When Au₃Cd in Pm3̄m, no. 221 (r2SCAN-relaxed structure) is calculated with r2SCAN + Boltzmann transport with a constant mean free path (remark: this method missed its lab check), the apparent carrier density from the size of the mean Hall coefficient at 295 K is 9.63 ×10²² cm⁻³ and the Hall mobility at 295 K per nm of mean free path is 0.736 cm²/(V s).
We ran LAK + Boltzmann transport with a constant mean free path on Ba₃Rh₄Ge₁₆ in I4/mmm, no. 139 (r2SCAN-relaxed structure) (remark: the same calculation in r2SCAN missed its lab check) and found that its apparent carrier density from the size of the mean Hall coefficient at 295 K is 6.81 ×10²² cm⁻³ and its Hall mobility at 295 K per nm of mean free path is 0.427 cm²/(V s).
When CaAuIn₂ in Cmcm, no. 63 (r2SCAN-relaxed structure, a < c < b) is calculated with HSE06 + Boltzmann transport with a constant mean free path (remark: the same calculation in r2SCAN missed its lab check), the apparent carrier density from the size of the mean Hall coefficient at 295 K is 6.97 ×10²² cm⁻³ and the Hall mobility at 295 K per nm of mean free path is 0.441 cm²/(V s).
We ran LAK + Boltzmann transport with a constant mean free path on LaB6 in Pm-3m (r2SCAN structure) (remark: the same calculation in r2SCAN missed its lab check) and found that its apparent carrier density from the size of the mean Hall coefficient at 295 K is 3.38 ×10²² cm⁻³ and its Hall mobility at 295 K per nm of mean free path is 1.13 cm²/(V s).
We ran PBEsol + Boltzmann transport with a constant mean free path on LiIrB in Fddd (r2SCAN structure, axes a < b < c) (remark: the same calculation in r2SCAN missed its lab check) and found that its apparent carrier density from the size of the mean Hall coefficient at 295 K is 1.52 ×10²² cm⁻³ and its Hall mobility at 295 K per nm of mean free path is 0.739 cm²/(V s).
We ran r2SCAN+SOC + Boltzmann transport with a constant mean free path on Sr2Pt2In in C2/c (r2SCAN structure, axes b < c < a) (remark: the same calculation in r2SCAN missed its lab check) and found that its apparent carrier density from the size of the mean Hall coefficient at 295 K is 1.11 ×10²² cm⁻³ and its Hall mobility at 295 K per nm of mean free path is 1.24 cm²/(V s).
When Hf3AlN in Cmcm (r2SCAN structure, axes a < c < b) is calculated with LAK + Boltzmann transport with a constant mean free path (remark: the same calculation in r2SCAN missed its lab check; so anisotropic that a polycrystal's value can lie far from the mean), the apparent carrier density from the size of the mean Hall coefficient at 295 K is 1.25 ×10²² cm⁻³ and the Hall mobility at 295 K per nm of mean free path is 3.23 cm²/(V s).
When La₅Pb₃P in P6₃/mcm, no. 193 (r2SCAN-relaxed structure) is calculated with PBEsol + Boltzmann transport with a constant mean free path (remark: the same calculation in r2SCAN missed its lab check; its Fermi surface is small, so slight doping could change this greatly; the mean Hall coefficient's sign depends on the scattering that is assumed), the apparent carrier density from the size of the mean Hall coefficient at 295 K is 0.0805 ×10²² cm⁻³ and the Hall mobility at 295 K per nm of mean free path is 4.93 cm²/(V s).
We ran PBEsol + Boltzmann transport with a constant mean free path on CsCl-type YCu (r2SCAN-relaxed structure) (remark: the same calculation in r2SCAN missed its lab check) and found that its apparent carrier density from the size of the mean Hall coefficient at 295 K is 4.53 ×10²² cm⁻³ and its Hall mobility at 295 K per nm of mean free path is 1.20 cm²/(V s).
We ran HSE06 + Boltzmann transport with a constant mean free path on ZrTe in P-6m2 (r2SCAN structure) (remark: the same calculation in r2SCAN missed its lab check; its Fermi surface is small, so slight doping could change this greatly) and found that its apparent carrier density from the size of the mean Hall coefficient at 295 K is 0.0736 ×10²² cm⁻³ and its Hall mobility at 295 K per nm of mean free path is 5.20 cm²/(V s).
When Sc₃MgRu₂ in P4/mmm, no. 123 (r2SCAN-relaxed structure) is calculated with PBEsol + Boltzmann transport with a constant mean free path (remark: the same calculation in r2SCAN missed its lab check), the apparent carrier density from the size of the mean Hall coefficient at 295 K is 2.38 ×10²² cm⁻³ and the Hall mobility at 295 K per nm of mean free path is 2.18 cm²/(V s).
We ran LAK + Boltzmann transport with a constant mean free path on Ca₂SnGe₂ in P4/mbm, no. 127 (r2SCAN-relaxed structure) (remark: the same calculation in r2SCAN missed its lab check) and found that its apparent carrier density from the size of the mean Hall coefficient at 295 K is 4.38 ×10²² cm⁻³ and its Hall mobility at 295 K per nm of mean free path is 0.707 cm²/(V s).
We ran r2SCAN+SOC + Boltzmann transport with a constant mean free path on W5Si3 in I4/mcm (r2SCAN structure) (remark: the same calculation in r2SCAN missed its lab check) and found that its apparent carrier density from the size of the mean Hall coefficient at 295 K is 2.07 ×10²² cm⁻³ and its Hall mobility at 295 K per nm of mean free path is 1.79 cm²/(V s).
We ran LAK + Boltzmann transport with a constant mean free path on Zr₂TlC MAX phase (r2SCAN-relaxed structure) (remark: the same calculation in r2SCAN missed its lab check; so anisotropic that a polycrystal's value can lie far from the mean) and found that its apparent carrier density from the size of the mean Hall coefficient at 295 K is 0.603 ×10²² cm⁻³ and its Hall mobility at 295 K per nm of mean free path is 4.75 cm²/(V s).
When ZrBeSi in P6₃/mmc, no. 194 (r2SCAN-relaxed structure) is calculated with LAK + Boltzmann transport with a constant mean free path (remark: the same calculation in r2SCAN missed its lab check), the apparent carrier density from the size of the mean Hall coefficient at 295 K is 0.707 ×10²² cm⁻³ and the Hall mobility at 295 K per nm of mean free path is 2.05 cm²/(V s).
When Na₅Sn₂ in R3̄m, no. 166 (r2SCAN-relaxed structure) is calculated with LAK + Boltzmann transport with a constant mean free path (remark: the same calculation in r2SCAN missed its lab check), the apparent carrier density from the size of the mean Hall coefficient at 295 K is 0.850 ×10²² cm⁻³ and the Hall mobility at 295 K per nm of mean free path is 2.08 cm²/(V s).
We ran PBEsol + Boltzmann transport with a constant mean free path on TiAs in P63/mmc (r2SCAN structure) (remark: the same calculation in r2SCAN missed its lab check) and found that its apparent carrier density from the size of the mean Hall coefficient at 295 K is 2.65 ×10²² cm⁻³ and its Hall mobility at 295 K per nm of mean free path is 0.954 cm²/(V s).
When Al₈Mo₃ in C2/m, no. 12 (relaxed using the r2SCAN functional, b the shortest axis and c the longest) is calculated with r2SCAN+SOC + Boltzmann transport with a constant mean free path (remark: the same calculation in r2SCAN missed its lab check; its Fermi surface is small, so slight doping could change this greatly; it has a gap, or nearly one, in some functional, so may be no metal), the apparent carrier density from the size of the mean Hall coefficient at 295 K is 0.0477 ×10²² cm⁻³ and the Hall mobility at 295 K per nm of mean free path is 2.87 cm²/(V s).
We ran PBEsol + Boltzmann transport with a constant mean free path on Nb₃Se₄ in P6₃/m, no. 176 (r2SCAN-relaxed structure) (remark: the same calculation in r2SCAN missed its lab check; the mean Hall coefficient's sign depends on the scattering that is assumed; so anisotropic that a polycrystal's value can lie far from the mean) and found that its apparent carrier density from the size of the mean Hall coefficient at 295 K is 0.342 ×10²² cm⁻³.
When NiP in Pbca, no. 61 (r2SCAN-relaxed structure, a < c < b) is calculated with HSE06 + Boltzmann transport with a constant mean free path (remark: the same calculation in r2SCAN missed its lab check; the mean Hall coefficient's sign depends on the scattering that is assumed), the apparent carrier density from the size of the mean Hall coefficient at 295 K is 3.28 ×10²² cm⁻³ and the Hall mobility at 295 K per nm of mean free path is 0.589 cm²/(V s).
When Hg₃Tl in Pm3̄m, no. 221 (r2SCAN-relaxed structure) is calculated with PBEsol + Boltzmann transport with a constant mean free path (remark: the same calculation in r2SCAN missed its lab check), the apparent carrier density from the size of the mean Hall coefficient at 295 K is 1.02 ×10²² cm⁻³ and the Hall mobility at 295 K per nm of mean free path is 4.32 cm²/(V s).
We ran PBEsol + Boltzmann transport with a constant mean free path on pyrite-type NiP₂ (r2SCAN-relaxed structure) (remark: the same calculation in r2SCAN missed its lab check; it has a gap, or nearly one, in some functional, so may be no metal) and found that its apparent carrier density from the size of the mean Hall coefficient at 295 K is 0.0947 ×10²² cm⁻³ and its Hall mobility at 295 K per nm of mean free path is 7.54 cm²/(V s).
We ran PBEsol + Boltzmann transport with a constant mean free path on SrHg₂In₂ in I4/mmm, no. 139 (r2SCAN-relaxed structure) (remark: the same calculation in r2SCAN missed its lab check) and found that its apparent carrier density from the size of the mean Hall coefficient at 295 K is 3.49 ×10²² cm⁻³ and its Hall mobility at 295 K per nm of mean free path is 1.25 cm²/(V s).
When LaAl₄ in I4/mmm, no. 139 (r2SCAN-relaxed structure) is calculated with PBEsol + Boltzmann transport with a constant mean free path (remark: the same calculation in r2SCAN missed its lab check), the apparent carrier density from the size of the mean Hall coefficient at 295 K is 2.40 ×10²² cm⁻³ and the Hall mobility at 295 K per nm of mean free path is 2.00 cm²/(V s).